Relaxed structures from a DFT study of an O vacancy near the interface of SiO2 on Si(001) (model 3)

They can include metastable forms and reference structures, such as a clean host or a free molecule. Learned potentials proposed many of the starting structures, and made any amorphous part.

A periodic cell (H12O137Si266, charge +2), relaxed in HSE06:
415
Lattice="10.8886 10.8886 0 -10.8886 10.8886 0 0.5359 0.1607 30.0152" pbc="T T T"
O -8.061 8.189 0.169
O 2.827 8.186 0.175
O -2.549 2.701 0.267
O -2.562 13.592 0.272
Si 1.675 7.094 0.629
Si -6.942 9.309 0.644
Si 4.422 14.992 0.646
Si 1.68 17.985 0.629
Si 3.945 9.303 0.658
Si -9.579 12.162 0.728
Si 1.304 12.164 0.742
Si -6.474 14.995 0.655
Si -1.429 3.769 0.841
Si -3.421 7.366 0.797
Si -1.733 9.091 0.771
Si -3.627 12.443 0.789
Si 7.271 12.454 0.803
Si -3.42 18.267 0.804
Si -1.729 19.994 0.763
Si -1.448 14.658 0.859
Si 2.841 5.414 1.873
Si 2.845 16.3 1.866
Si -2.546 5.508 1.987
Si -5.297 8.204 1.959
Si 0.102 8.2 1.99
Si 5.591 8.205 1.973
Si -8.049 10.908 1.991
Si 2.84 10.912 1.997
Si -2.558 16.402 1.997
Si 0.101 19.092 1.984
Si -2.575 10.839 2.113
Si 8.319 10.843 2.12
Si -5.21 13.642 2.069
Si 5.686 13.652 2.075
Si 0.071 2.615 2.182
Si 0.064 13.506 2.191
Si 1.504 4.085 3.332
Si -6.654 6.764 3.276
Si 4.232 6.763 3.285
Si -6.658 12.267 3.342
Si 4.237 12.271 3.344
Si 1.504 14.978 3.331
Si -3.898 4.163 3.409
Si -1.163 6.784 3.391
Si -9.428 9.563 3.361
Si -4.039 9.565 3.418
Si 1.462 9.563 3.365
Si 6.853 9.569 3.425
Si -3.91 15.047 3.409
Si -1.164 17.677 3.391
Si -1.247 12.157 3.528
Si 9.65 12.161 3.527
Si -8.031 8.15 4.646
Si 0.173 5.428 4.746
Si -5.321 5.47 4.732
Si -2.603 8.164 4.697
Si 2.857 8.151 4.654
Si -8.026 13.623 4.704
Si 2.863 13.626 4.704
Si 0.173 16.32 4.745
Si -5.327 16.355 4.739
Si -2.602 19.055 4.701
Si -2.588 2.737 4.765
Si -10.736 10.846 4.826
Si 0.148 10.846 4.827
Si -5.351 10.927 4.772
Si 5.54 10.931 4.778
Si -2.595 13.624 4.764
Si -1.203 4.076 6.101
Si -3.956 6.826 6.086
Si 1.522 6.811 6.074
Si -6.712 9.52 6.063
Si -1.258 9.495 6.114
Si 4.178 9.52 6.069
Si -9.382 12.264 6.097
Si -3.973 12.28 6.112
Si 1.505 12.266 6.095
Si 6.921 12.285 6.115
Si -6.678 14.982 6.084
Si -1.205 14.965 6.097
Si 4.215 14.987 6.079
Si -3.956 17.712 6.087
Si 1.524 17.703 6.07
Si -1.255 20.386 6.115
Si -2.589 5.442 7.427
Si 0.127 8.141 7.438
Si -5.332 8.189 7.435
Si 5.559 8.186 7.439
Si -8.048 10.883 7.442
Si 2.839 10.885 7.443
Si -2.589 16.329 7.427
Si 2.864 16.348 7.449
Si 0.132 19.033 7.436
Si 0.139 2.716 7.467
Si 2.86 5.455 7.454
Si -2.607 10.897 7.452
Si 8.287 10.9 7.454
Si -5.327 13.633 7.457
Si 0.137 13.606 7.465
Si 5.565 13.64 7.456
Si 1.499 4.082 8.807
Si -1.23 6.786 8.793
Si 4.215 6.822 8.818
Si 1.465 9.524 8.791
Si -3.987 9.552 8.805
Si 6.908 9.553 8.803
Si -6.693 12.261 8.781
Si -1.244 12.251 8.821
Si 4.197 12.268 8.777
Si 9.649 12.252 8.826
Si -3.948 14.982 8.803
Si 1.501 14.975 8.799
Si 6.942 14.989 8.806
Si -1.223 17.674 8.786
Si 4.215 17.718 8.815
Si 1.47 20.414 8.793
Si -2.617 8.153 10.114
Si 5.541 10.938 10.147
Si -2.605 19.043 10.108
Si 0.125 5.425 10.154
Si 2.829 8.185 10.166
Si -5.355 10.929 10.154
Si 0.116 10.874 10.163
Si -8.026 13.612 10.164
Si -2.611 13.618 10.184
Si 2.865 13.622 10.158
Si 8.284 13.625 10.186
Si -5.301 16.341 10.162
Si 0.131 16.317 10.151
Si 5.592 16.356 10.16
Si 2.83 19.075 10.171
Si 0.126 21.767 10.167
Si -1.228 4.093 11.541
Si -3.945 6.822 11.529
Si 1.484 6.777 11.507
Si 6.952 6.814 11.508
Si -1.283 9.501 11.476
Si 9.622 9.498 11.474
Si -6.717 9.589 11.518
Si 4.173 9.597 11.501
Si -9.382 12.241 11.51
Si 1.501 12.245 11.489
Si -4.025 12.286 11.537
Si 6.868 12.296 11.535
Si -6.654 14.975 11.52
Si -1.225 14.977 11.525
Si 4.234 14.997 11.509
Si 1.489 17.665 11.513
Si 0.156 2.707 12.848
Si 0.049 8.096 12.813
Si -5.339 8.221 12.817
Si 5.562 8.223 12.781
Si -2.693 10.841 12.801
Si 8.219 10.849 12.785
Si 0.151 13.59 12.834
Si 0.061 18.986 12.824
Si 2.887 5.443 12.87
Si -2.586 5.46 12.911
Si -8.059 10.921 12.945
Si 2.832 10.935 12.92
Si -2.586 16.34 12.892
Si 2.896 16.342 12.882
Si -5.35 13.656 12.975
Si 5.551 13.693 12.954
Si -1.308 12.205 14.048
Si 1.4 9.46 14.097
Si 9.591 12.204 14.061
Si 1.415 20.327 14.137
Si 1.546 4.051 14.214
Si 4.249 6.902 14.161
Si -4.027 9.527 14.244
Si 6.873 9.53 14.205
Si 1.544 14.93 14.192
Si 4.244 17.785 14.211
Si -1.248 6.803 14.312
Si 4.17 12.346 14.323
Si -3.931 15.037 14.308
Si 6.945 15.061 14.332
Si -1.246 17.672 14.297
Si -6.71 12.293 14.375
Si -0.034 10.763 15.376
Si 10.862 10.753 15.393
Si 2.783 8.188 15.475
Si -2.53 13.561 15.511
Si 8.376 13.583 15.506
Si 0.195 16.264 15.539
Si 2.78 19.065 15.549
Si 0.2 5.401 15.559
Si 5.713 5.733 15.594
Si -2.659 8.193 15.633
Si 8.243 8.199 15.607
Si 5.598 10.977 15.571
Si -5.156 5.763 15.652
Si -5.33 10.897 15.673
Si 3.012 13.875 15.745
Si 3.011 2.958 15.753
O 1.032 0.869 16.136
O 1.022 11.777 16.112
Si 3.977 9.747 16.719
Si -0.788 3.664 16.761
Si 4.176 4.626 16.842
Si -0.808 14.549 16.757
Si 1.768 6.576 16.856
Si -6.896 9.629 16.904
Si -1.523 9.764 16.885
Si 9.36 9.756 16.898
Si -3.648 12.046 16.904
Si 7.257 12.068 16.885
Si 4.174 15.532 16.867
Si 1.728 17.429 16.877
Si 0.796 2.02 17.246
Si -3.996 7.124 17.249
Si 6.839 7.127 17.178
Si 0.794 12.913 17.241
O 2.309 13.501 17.237
O 2.313 2.606 17.255
O 2.988 5.623 17.401
O -2.562 10.925 17.426
O 8.294 10.902 17.416
O 2.961 16.499 17.43
H -7.793 10.563 17.639
H 3.118 10.627 17.558
H -1.204 4.051 18.122
O -5.909 14.941 18.147
O 4.971 14.904 18.144
H -1.236 14.993 18.101
O 1.06 7.222 18.18
Si 5.331 8.633 18.161
O -0.922 9 18.213
O -4.165 12.915 18.202
O 6.706 12.889 18.188
O 0.905 17.987 18.177
O -0.98 19.865 18.245
Si -5.519 8.521 18.388
O 0.28 1.262 18.584
O 0.305 12.135 18.575
O -3.365 4.449 18.894
O -1.347 6.437 18.933
Si -0.3 7.678 18.914
Si -4.641 14.29 18.881
Si 6.275 14.297 18.858
O -3.405 15.365 18.989
Si -0.354 18.563 18.978
Si -2.924 6.012 19.118
Si -3.054 16.942 19.097
O 4.397 7.668 19.243
O 5.955 9.749 19.213
O -1.501 17.394 19.166
O -4.889 9.787 19.254
O -6.119 7.501 19.539
Si -0.005 1.203 20.158
Si 0.025 12.104 20.154
O 0.154 8.114 20.412
O -5.111 14.002 20.389
O 5.823 13.987 20.366
O 0.166 19.007 20.442
O -1.561 12.029 20.523
O 9.293 11.971 20.511
O -3.16 6.288 20.718
Si 4.015 7.993 20.714
Si -5.227 10.354 20.731
Si 5.679 10.376 20.67
O 0.697 10.737 20.741
O 0.603 2.55 20.787
O -10.19 10.752 20.75
O -6.221 11.629 20.76
O 4.714 11.641 20.77
O 0.653 13.451 20.751
O -3.545 17.242 20.762
Si -6.31 7.635 21.145
O -7.667 13.774 21.068
O 3.248 13.76 21.066
Si -6.195 13.165 21.235
Si 4.735 13.207 21.247
O 2.93 7.15 21.413
O 4.798 9.143 21.445
Si 0.032 9.402 21.38
O 7.057 10.671 21.393
O -3.851 10.863 21.387
O 1.608 15.801 21.434
Si 0.088 20.297 21.41
O 3.058 18.104 21.495
O 1.582 4.843 21.617
O -5.964 9.169 21.556
Si -2.294 11.103 21.642
Si 1.786 14.184 21.623
Si 1.758 3.21 21.677
O 9.399 9.649 21.717
O -1.534 9.675 21.669
Si 8.603 11.05 21.657
O -5.342 6.666 21.989
Si -3.849 6.088 22.175
Si -3.475 16.755 22.252
Si 2.358 16.918 22.335
Si 2.329 5.992 22.433
O -3.896 4.532 22.645
O 0.825 9.094 22.748
O -3.845 15.295 22.657
O -5.676 13.345 22.77
O 5.267 13.359 22.765
O 0.851 20.018 22.795
O 3.666 5.391 23.111
O -2.132 11.821 23.072
O 8.697 11.812 23.057
O 1.526 13.688 23.131
O 3.494 16.098 23.133
O 1.574 2.63 23.161
O -3.118 6.927 23.354
O 1.358 17.543 23.436
O -3.154 17.773 23.395
O 1.433 6.699 23.538
Si 6.227 14.363 23.611
Si -4.694 14.242 23.662
H 1.977 3.06 23.918
H 1.97 14.111 23.872
Si 0.691 8.075 23.994
Si 0.703 18.916 23.962
O -0.859 18.595 24.193
O -0.831 7.727 24.276
Si -2.751 12.013 24.54
Si 8.111 12.091 24.529
O -3.675 13.355 24.497
O 7.236 13.443 24.466
Si 3.985 5.124 24.686
Si -2.274 7.182 24.712
O -5.509 15.201 24.656
O 5.339 15.194 24.672
Si 3.933 15.971 24.673
Si -2.241 18.102 24.783
O -3.654 10.729 24.94
O 7.21 10.801 24.968
O 2.761 4.237 25.265
O 1.39 8.692 25.282
O 2.747 15.08 25.332
O 4.074 17.426 25.336
O 1.327 19.449 25.324
O 4.155 6.551 25.381
O -2.115 5.78 25.513
O -1.525 12.289 25.54
O 9.373 12.321 25.503
O -2.13 16.687 25.541
O -2.913 8.314 25.685
O 7.979 8.371 25.664
O -5.426 8.783 25.747
O 5.477 8.816 25.766
H -8.071 10.539 25.828
H 2.892 10.612 25.929
Si -3.984 9.501 25.959
Si 6.906 9.566 25.974
O 0.799 2.701 26.144
O 0.78 13.559 26.194
Si -6.329 7.618 26.441
Si 4.586 7.657 26.49
Si -8.742 9.393 26.451
Si 2.178 9.455 26.476
Si -0.687 2.226 26.639
Si 2.065 3.589 26.601
Si 2.061 14.431 26.646
Si -0.704 13.094 26.673
O -1.496 3.59 26.985
Si -1.885 5.168 26.998
O -1.525 14.467 26.982
Si -1.878 16.047 27.029
O -7.632 8.358 27.053
O 3.261 8.375 27.063
O -7.709 13.542 27.285
O 3.158 13.48 27.339
O -3.958 10.164 27.439
O -5.538 15.046 27.43
O 5.336 15.003 27.433
O -5.48 6.79 27.548
O 6.961 10.165 27.471
O 1.657 4.795 27.574
O 5.441 6.837 27.595
O 1.121 9.955 27.586
O 1.665 15.634 27.633
O 1.116 20.819 27.572
O -0.675 6.012 27.694
O -0.652 16.889 27.682
O -0.488 1.168 27.849
O -3.257 5.35 27.818
O -5.493 12.334 27.76
O 5.396 12.306 27.771
O -3.245 16.259 27.844
O -0.523 12.052 27.897
Si -6.282 13.718 28.02
Si 4.599 13.685 28.036
Si -4.824 16.328 28.146
Si 6.052 16.3 28.115
Si -4.725 11.109 28.514
Si 6.172 11.104 28.541
Si 0.602 5.518 28.569
Si 0.151 10.75 28.611
Si 11.047 10.752 28.586
Si 0.612 16.395 28.588
O -0.95 9.72 29.206
O 9.933 9.742 29.197
O 1.405 6.703 29.309
O -5.782 10.19 29.32
O 5.119 10.168 29.331
O 1.403 17.594 29.314
H -3.167 7.283 29.379
H -3.174 18.187 29.388
O -3.66 11.807 29.496
O 7.229 11.807 29.521
O 0.039 4.432 29.611
O -6.48 14.03 29.591
O 4.421 13.999 29.612
O 0.008 15.336 29.629
H 2.393 2.358 29.749
O -5.077 16.222 29.74
O 5.803 16.213 29.716
H 2.381 13.248 29.758
O -9.914 11.227 29.887
O 0.963 11.223 29.914

A periodic cell (H12O137Si266, charge +1, net moment 1 μB), relaxed in HSE06:
415
Lattice="10.8886 10.8886 0 -10.8886 10.8886 0 0.5359 0.1607 30.0152" pbc="T T T"
O -8.061 8.189 0.173
O 2.825 8.186 0.176
O -2.555 2.702 0.27
O -2.561 13.592 0.275
Si 1.673 7.093 0.626
Si -6.942 9.31 0.644
Si 4.419 14.994 0.645
Si 1.678 17.984 0.627
Si 3.944 9.305 0.652
Si -9.583 12.161 0.725
Si 1.3 12.164 0.739
Si -6.472 14.995 0.651
Si -1.436 3.769 0.844
Si -3.421 7.37 0.797
Si -1.732 9.095 0.767
Si -3.628 12.444 0.788
Si 7.265 12.45 0.797
Si -3.421 18.265 0.802
Si -1.73 19.991 0.762
Si -1.447 14.658 0.859
Si 2.84 5.413 1.87
Si 2.843 16.301 1.867
Si -2.551 5.509 1.989
Si -5.299 8.205 1.96
Si 0.101 8.201 1.988
Si 5.59 8.205 1.969
Si -8.051 10.91 1.989
Si 2.838 10.911 1.994
Si -2.559 16.401 1.996
Si 0.101 19.091 1.984
Si -2.576 10.84 2.113
Si 8.316 10.842 2.116
Si -5.209 13.644 2.069
Si 5.683 13.651 2.072
Si 0.068 2.614 2.181
Si 0.062 13.504 2.192
Si 1.502 4.085 3.329
Si -6.656 6.764 3.277
Si 4.231 6.763 3.282
Si -6.658 12.268 3.34
Si 4.234 12.27 3.341
Si 1.502 14.977 3.331
Si -3.902 4.162 3.409
Si -1.165 6.785 3.39
Si -9.428 9.563 3.36
Si -4.04 9.565 3.418
Si 1.461 9.562 3.363
Si 6.851 9.568 3.422
Si -3.909 15.047 3.41
Si -1.165 17.676 3.39
Si -1.248 12.155 3.529
Si 9.647 12.159 3.526
Si -8.032 8.151 4.647
Si 0.172 5.428 4.744
Si -5.324 5.469 4.733
Si -2.604 8.164 4.697
Si 2.857 8.15 4.652
Si -8.027 13.624 4.703
Si 2.862 13.625 4.703
Si 0.172 16.319 4.745
Si -5.327 16.355 4.737
Si -2.603 19.054 4.7
Si -2.59 2.737 4.764
Si 0.148 10.844 4.827
Si -5.352 10.928 4.772
Si 5.538 10.93 4.776
Si -2.594 13.624 4.765
Si 0.151 21.735 4.825
Si -1.204 4.076 6.1
Si -3.957 6.825 6.086
Si 1.522 6.81 6.072
Si -6.712 9.52 6.063
Si -1.258 9.494 6.115
Si 4.178 9.52 6.068
Si -9.383 12.264 6.096
Si -3.973 12.28 6.113
Si 1.505 12.265 6.095
Si 6.92 12.283 6.114
Si -6.679 14.982 6.083
Si -1.205 14.964 6.098
Si 4.213 14.985 6.079
Si -3.956 17.712 6.087
Si 1.524 17.702 6.07
Si -1.255 20.386 6.114
Si -2.589 5.442 7.427
Si 0.127 8.14 7.438
Si -5.332 8.189 7.435
Si 5.559 8.186 7.439
Si -8.049 10.883 7.441
Si 2.839 10.885 7.443
Si -2.589 16.329 7.428
Si 0.132 19.032 7.436
Si 0.139 2.716 7.467
Si 2.86 5.455 7.454
Si -2.607 10.897 7.453
Si 8.286 10.899 7.454
Si -5.327 13.634 7.457
Si 0.137 13.605 7.466
Si 5.565 13.639 7.455
Si 2.863 16.347 7.45
Si 1.499 4.082 8.807
Si -1.23 6.785 8.793
Si 4.215 6.821 8.819
Si 1.466 9.523 8.791
Si -3.987 9.552 8.805
Si 6.908 9.553 8.804
Si -6.693 12.261 8.781
Si -1.244 12.251 8.822
Si 4.197 12.266 8.777
Si 9.649 12.252 8.826
Si -3.948 14.982 8.803
Si 1.5 14.974 8.8
Si 6.942 14.988 8.806
Si -1.223 17.674 8.787
Si 4.215 17.717 8.816
Si 1.47 20.413 8.793
Si -2.616 8.153 10.114
Si 5.541 10.937 10.149
Si -2.605 19.042 10.11
Si 0.126 5.425 10.154
Si 2.829 8.185 10.167
Si -5.354 10.93 10.155
Si 0.117 10.874 10.163
Si -8.025 13.613 10.164
Si -2.611 13.619 10.186
Si 2.865 13.621 10.158
Si 8.283 13.624 10.186
Si -5.3 16.341 10.163
Si 0.131 16.316 10.152
Si 5.592 16.355 10.16
Si 2.83 19.075 10.172
Si 0.126 21.766 10.167
Si -1.227 4.092 11.54
Si -3.944 6.82 11.528
Si 1.485 6.777 11.508
Si 6.953 6.814 11.511
Si -1.281 9.5 11.477
Si 9.622 9.497 11.476
Si -6.716 9.589 11.518
Si 4.175 9.595 11.503
Si -9.381 12.24 11.508
Si 1.503 12.244 11.49
Si -4.025 12.288 11.539
Si 6.868 12.295 11.536
Si -6.652 14.976 11.521
Si -1.225 14.978 11.529
Si 4.234 14.995 11.511
Si 1.489 17.665 11.514
Si 0.158 2.706 12.845
Si 0.051 8.095 12.815
Si -5.338 8.219 12.816
Si 5.564 8.222 12.785
Si -2.692 10.84 12.8
Si 8.216 10.848 12.786
Si 0.153 13.59 12.834
Si 0.06 18.985 12.827
Si 2.891 5.445 12.872
Si -2.585 5.459 12.911
Si -8.057 10.921 12.944
Si 2.833 10.934 12.922
Si -2.585 16.341 12.898
Si 2.896 16.341 12.883
Si -5.347 13.66 12.978
Si 5.551 13.691 12.957
Si -1.306 12.205 14.047
Si 1.404 9.457 14.1
Si 9.593 12.202 14.057
Si 1.416 20.328 14.135
Si 1.549 4.049 14.21
Si 4.256 6.896 14.168
Si -4.025 9.525 14.243
Si 6.879 9.526 14.21
Si 1.544 14.931 14.195
Si 4.246 17.785 14.211
Si -1.247 6.801 14.313
Si 4.172 12.341 14.328
Si -3.934 15.044 14.317
Si 6.946 15.061 14.333
Si -1.248 17.677 14.305
Si -6.707 12.293 14.372
Si -0.032 10.762 15.375
Si 10.862 10.753 15.39
Si 2.79 8.187 15.478
Si -2.525 13.564 15.508
Si 8.378 13.581 15.502
Si 0.194 16.264 15.542
Si 2.781 19.064 15.547
Si 0.202 5.397 15.557
Si 5.722 5.747 15.612
Si -2.658 8.191 15.634
Si 8.236 8.193 15.62
Si 5.595 10.966 15.576
Si 3.018 2.963 15.749
Si -5.155 5.764 15.654
Si -5.327 10.898 15.67
Si 3.013 13.873 15.746
O 1.034 0.873 16.125
O 1.023 11.781 16.105
Si 3.98 9.737 16.737
Si -0.787 3.661 16.759
Si 4.185 4.626 16.849
Si -0.809 14.551 16.762
Si 1.771 6.573 16.853
Si -6.895 9.63 16.899
Si -1.52 9.762 16.885
Si 9.364 9.754 16.897
Si -3.644 12.049 16.9
Si 7.257 12.065 16.88
Si 4.175 15.531 16.868
Si 1.726 17.432 16.88
Si 0.801 2.018 17.244
O 2.316 2.608 17.246
Si 6.859 7.119 17.21
Si 0.791 12.912 17.239
O 2.309 13.499 17.236
Si -3.999 7.127 17.253
O 2.989 5.619 17.397
O -2.562 10.922 17.418
O 8.301 10.908 17.409
O 2.962 16.5 17.425
H 3.108 10.631 17.547
H -7.795 10.568 17.625
H -1.208 4.052 18.116
O -5.911 14.926 18.146
O 4.972 14.906 18.145
H -1.236 14.991 18.105
O 1.054 7.216 18.17
Si 5.349 8.629 18.174
O -0.921 8.996 18.211
O -4.161 12.919 18.184
O 6.707 12.894 18.177
O 0.912 17.998 18.173
O -0.964 19.875 18.237
Si -5.524 8.527 18.393
O 0.292 1.258 18.579
O 0.298 12.129 18.567
O -3.367 4.449 18.894
O -1.35 6.437 18.933
Si -0.297 7.675 18.916
Si -4.623 14.298 18.879
Si 6.275 14.295 18.859
O -3.396 15.37 18.942
Si -0.361 18.558 18.975
Si -2.925 6.011 19.121
O -1.501 17.397 19.125
O 5.965 9.77 19.204
Si -3.073 16.955 19.173
O 4.447 7.656 19.265
O -4.899 9.792 19.257
O -6.127 7.503 19.537
Si 0.02 1.211 20.159
Si 0.024 12.102 20.151
O 0.163 8.109 20.409
O -5.086 13.976 20.375
O 5.825 13.973 20.363
O 0.171 19.013 20.431
O -1.56 12.024 20.522
O 9.32 12.004 20.52
O -3.162 6.288 20.719
Si -5.231 10.36 20.741
Si 5.7 10.382 20.671
O 0.7 10.735 20.732
O -10.175 10.754 20.749
O 0.661 13.447 20.738
O -3.598 17.262 20.731
O 0.635 2.563 20.766
Si 4.136 7.944 20.762
O -6.221 11.631 20.777
O 4.705 11.629 20.774
Si -6.32 7.635 21.145
O -7.645 13.786 21.055
O 3.25 13.762 21.052
Si -6.172 13.175 21.247
Si 4.731 13.196 21.243
Si 0.038 9.4 21.374
O 7.073 10.739 21.37
O -3.846 10.849 21.389
O 1.613 15.8 21.433
Si 0.09 20.298 21.404
O 3.01 7.147 21.451
O 4.876 9.136 21.465
O 3.049 18.105 21.495
O 1.6 4.868 21.572
O -5.966 9.165 21.557
Si -2.29 11.096 21.643
Si 1.787 14.185 21.615
Si 1.785 3.236 21.656
O -1.531 9.666 21.651
O 9.403 9.667 21.695
Si 8.621 11.073 21.654
O -5.35 6.661 21.981
Si -3.858 6.086 22.174
Si -3.051 16.66 22.194
Si 2.343 16.923 22.339
Si 2.353 5.986 22.43
O -3.903 4.53 22.641
O -3.907 15.352 22.637
O 0.822 9.101 22.747
O -5.668 13.354 22.776
O 5.258 13.358 22.762
O 0.844 20.017 22.791
O 1.577 2.678 23.148
O 3.642 5.334 23.132
O -2.116 11.794 23.078
O 8.715 11.814 23.067
O 1.541 13.674 23.12
O 3.488 16.109 23.136
O -3.132 6.926 23.356
O 1.348 17.547 23.439
O -3.2 17.782 23.392
O 1.435 6.701 23.515
Si -4.667 14.308 23.619
Si 6.22 14.359 23.607
H 2.016 3.091 23.897
H 1.965 14.111 23.864
Si 0.69 8.067 23.981
Si 0.679 18.918 23.963
O -0.87 18.623 24.224
O -0.833 7.71 24.258
Si -2.764 12.042 24.528
Si 8.104 12.083 24.53
O -3.662 13.381 24.463
O 7.231 13.44 24.46
Si 3.997 5.098 24.697
Si -2.278 7.187 24.706
O -5.52 15.161 24.696
O 5.334 15.192 24.669
Si 3.93 15.976 24.672
Si -2.292 18.096 24.721
O -3.667 10.754 24.944
O 7.195 10.801 24.965
O 2.757 4.226 25.286
O 1.371 8.68 25.282
O 2.745 15.085 25.334
O 4.08 17.427 25.342
O 1.345 19.459 25.31
O 4.136 6.536 25.386
O -2.127 5.79 25.52
O -1.538 12.298 25.543
O 9.355 12.32 25.519
O -2.125 16.703 25.541
O -2.907 8.332 25.671
O 7.964 8.363 25.663
O -5.422 8.787 25.746
O 5.455 8.823 25.773
H -8.067 10.554 25.84
Si -3.982 9.517 25.948
H 2.882 10.6 25.916
Si 6.9 9.551 25.961
O 0.79 2.693 26.158
O 0.776 13.56 26.19
Si -6.327 7.626 26.441
Si -8.741 9.399 26.443
Si 4.575 7.648 26.48
Si 2.168 9.443 26.468
Si -0.698 2.224 26.646
Si 2.061 3.579 26.609
Si 2.053 14.436 26.643
Si -0.714 13.106 26.667
O -1.502 3.594 26.99
Si -1.891 5.171 27
O -1.518 14.483 26.99
Si -1.886 16.066 27.013
O -7.629 8.368 27.053
O 3.246 8.365 27.061
O -7.724 13.531 27.311
O 3.15 13.487 27.342
O -3.956 10.162 27.44
O -5.55 15.044 27.444
O 5.331 15.009 27.436
O 6.953 10.166 27.46
O 1.649 4.784 27.587
O -5.48 6.799 27.553
O 5.426 6.836 27.598
O 1.115 9.955 27.581
O 1.655 15.638 27.63
O 1.113 20.821 27.568
O -0.68 6.014 27.698
O -0.666 16.897 27.704
O -3.261 5.352 27.826
O -5.497 12.331 27.766
O 5.391 12.312 27.772
O -3.251 16.259 27.845
O -0.499 1.169 27.862
O -0.525 12.062 27.895
Si -6.288 13.714 28.026
Si 4.593 13.69 28.034
Si -4.828 16.33 28.141
Si 6.048 16.307 28.115
Si -4.723 11.108 28.511
Si 6.17 11.102 28.528
Si 0.597 5.516 28.57
Si 0.148 10.757 28.601
Si 11.045 10.75 28.582
Si 0.603 16.398 28.587
O -0.953 9.728 29.205
O 9.934 9.738 29.2
O 1.399 6.704 29.312
O -5.778 10.187 29.324
O 5.116 10.173 29.33
O 1.404 17.593 29.315
H -3.17 7.285 29.381
H -3.173 18.183 29.386
O -3.66 11.803 29.499
O 7.225 11.805 29.515
O 0.031 4.439 29.62
O -6.476 14.019 29.603
O 4.418 14.002 29.612
O 0.021 15.336 29.642
H 2.388 2.361 29.749
O -5.08 16.225 29.741
O 5.798 16.218 29.719
H 2.381 13.254 29.763
O -9.915 11.223 29.887
O 0.962 11.226 29.908
